1. In vacancy near the interface of Al2O3 on an In-terminated InP(001) surface, 1.2 Å deep in InP, measured from interface 1 (upper cation-terminated (001) face of InP against Al2O3), 2 O + 2 P neighbours: TASK (remark: one site in one model; a metastable level in HSE06; the defect moves or rebonds away from this site; the same calculation in HSE06 missed its lab check) 0/-1 trap level above the InP valence band edge 0.53 eV